Simulation summary

r²SCAN+rVV10 run on a-SiO2 with an OH site density of 4.1 sites/nm², reaction O-H* + Al(iBu)3 → O-Al(iBu)2* + isobutane (Al(iBu)3 = triisobutylaluminium) at a full inhibitor layer of (dimethylamino)trimethylsilane (bound by SiMe3(NMe2) + H* → SiC3H9* + C2H7N; 2.8 per nm²), supercell area of 1.45 nm² (remark: not checked against measurements; one patch of a glass that a learned potential made; the slab has a lower form) finished: E_TS relative to the separated reactants = 1.02 eV, E_a from the adsorbed state = 1.72 eV, E_TS(inhibited) − E_TS(uninhibited), each at its best site = 2.13 eV, ΔE_r for forming the adsorbed products from the non-interacting reactants = -1.91 eV, E(separated products) − E(separated reactants) = -1.49 eV
optB88-vdW//r²SCAN+rVV10 run on a-HfO2 with an OH site density of 6.7 sites/nm², reaction [C2H5O]* + Hf(NEtMe)4 → NEtMe* + [C2H5O]Hf(NEtMe)3 (Hf(NEtMe)4 = tetrakis(ethylmethylamido)hafnium) at a full inhibitor layer of ethanol (bound by EtOH + OH* → C2H5O* + H2O; 5.9 per nm²), less one molecule per cell,, supercell area of 1.19 nm² (remark: not checked against measurements; from a constrained structure, not a true saddle; one patch of a glass that a learned potential made) finished: E_TS relative to the separated reactants = 0.81 eV
rev-vdW-DF2//r²SCAN+rVV10 run on bare Ru(0001), reaction CoCp2 → C10H9Co* + H* (by C-H scission; CoCp2 = bis(cyclopentadienyl)cobalt) at a full inhibitor layer of aniline (bound by aniline → C6H6N* + ½ H2; 1.9 per nm²), less one molecule per cell,, 1.57 nm² cell (remark: not checked against measurements) finished: E_TS relative to the separated reactants = -1.07 eV, E_a from the adsorbed state = 0.24 eV, E_TS(inhibited) − E_TS(uninhibited), each at its best site = 0.37 eV, ΔE_r for forming the adsorbed products from the non-interacting reactants = -1.99 eV
r²SCAN+rVV10 run on TiN(100) (clean surface), reaction MoCl5 → MoCl4* + Cl* at a full inhibitor layer of CF3C2H4SH (bound by CF3C2H4SH → C3H4SF3* + ½ H2; 5.6 per nm²), supercell area of 1.78 nm² (remark: not checked against measurements; the top may be a constrained point on the way into the layer) finished: E_TS relative to the separated reactants = 4.27 eV, E_TS(inhibited) − E_TS(uninhibited), each at its best site = 9.90 eV
optB88-vdW//r²SCAN+rVV10 run on a-Al2O3 with an OH site density of 7.2 sites/nm², reaction MoCl5 → MoCl4* + Cl* at a full inhibitor layer of benzoic acid (bound by PhCOOH + OH* → C7H5O2* + H2O; 4.5 per nm²), supercell area of 1.11 nm² (remark: not checked against measurements; from a constrained structure, not a true saddle; one patch of a glass that a learned potential made; the slab has a lower form) finished: E_TS relative to the separated reactants = 4.23 eV, E_a from the adsorbed state = 4.92 eV, E_TS(inhibited) − E_TS(uninhibited), each at its best site = 5.81 eV
r²SCAN+rVV10 run on clean (111) facet of Cu, reaction Ru(dmpd)2 → Ru(dmpd)* + dmpd* (Ru(dmpd)2 = bis(2,4-dimethylpentadienyl)ruthenium) at a full inhibitor layer of butanethiol (bound by BuSH → C4H9S* + ½ H2; 6.1 per nm²), less one molecule per cell,, supercell area of 1.48 nm² (remark: not checked against measurements; a surface atom is drawn up, over an unknown barrier; from a constrained structure, not a true saddle; its electronic state is in doubt) finished: E_TS relative to the separated reactants = 4.78 eV, E_a from the adsorbed state = 5.41 eV, E_TS(inhibited) − E_TS(uninhibited), each at its best site = 4.49 eV
optB88-vdW//r²SCAN+rVV10 run on a-Si3N4 with an areal density of 4.3 per nm² for NH2 and 4.3 per nm² for NH, reaction N-H* + Ru(tmm)(CO)3 → N-Ru(CO)3(tmm·H)* (Ru(tmm)(CO)3 = tricarbonyl(trimethylenemethane)ruthenium) at a full inhibitor layer of 1,2-ethanedithiol (bound by ethanedithiol + NH2* → C2H5S2* + NH3; 3.4 per nm²), less one molecule per cell,, supercell area of 1.16 nm² (remark: not checked against measurements; from a constrained structure, not a true saddle; its edge-sharing tetrahedra may be unusually reactive; one patch of a glass that a learned potential made; the reference layer relaxed to a lower form; the slab has a lower form; the true top may be higher) finished: E_TS relative to the separated reactants = 0.37 eV, E_TS(inhibited) − E_TS(uninhibited), each at its best site = 0.24 eV
rev-vdW-DF2//r²SCAN+rVV10 run on non-crystalline RuO2 skin on Ru(0001) carrying 3.8 OH groups per nm² (native oxide of ruthenium, modelled), reaction O-H* + Ru(EtCp)2 → O-Ru(EtCp)* + EtCpH (Ru(EtCp)2 = bis(ethylcyclopentadienyl)ruthenium) at a full inhibitor layer of pyridine (bound by pyridine → pyridine*; 1.9 per nm²), supercell area of 1.57 nm² (remark: not checked against measurements; an unconfirmed saddle; its electronic state is in doubt; one patch of a glass that a learned potential made; the reference layer relaxed to a lower form) finished: E_TS relative to the separated reactants = 0.90 eV, E_a from the adsorbed state = 1.84 eV, E_TS(inhibited) − E_TS(uninhibited), each at its best site = 0.44 eV
rev-vdW-DF2//r²SCAN+rVV10 run on W(110), with half a layer of O in threefold hollows (2×1), reaction Hf(NMe2)4 → Hf(NMe2)3* + NMe2* (Hf(NMe2)4 = tetrakis(dimethylamido)hafnium) at a full inhibitor layer of butanethiol (bound by BuSH → C4H9S* + ½ H2; 5.3 per nm²), less one molecule per cell,, 1.70 nm² cell (remark: not checked against measurements; from a constrained structure, not a true saddle; the reference layer relaxed to a lower form) finished: E_TS relative to the separated reactants = 2.75 eV, E_a from the adsorbed state = 3.28 eV
RPBE//r²SCAN+rVV10 run on molybdenum (110) surface with an ordered (2×1) oxygen adlayer in three-fold hollows at half-monolayer coverage, reaction Ru(tmm)(CO)3 → Ru(tmm)(CO)2* + CO* (Ru(tmm)(CO)3 = tricarbonyl(trimethylenemethane)ruthenium), supercell area of 1.12 nm² (remark: r2SCAN+rVV10 missed its lab check on barriers) finished: E_TS relative to the separated reactants = 1.65 eV
rev-vdW-DF2//r²SCAN+rVV10 run on (NH2 + H)/Si(100)-(2×1) (1 NH2 and 1 H per dimer, all NH2 on the same side of the row), reaction Si-H* + RuO4 → Si-(RuO4·H)*, supercell area of 1.18 nm² (remark: r2SCAN+rVV10 missed its lab check on barriers; a lower path may exist) finished: E_TS relative to the separated reactants = -0.59 eV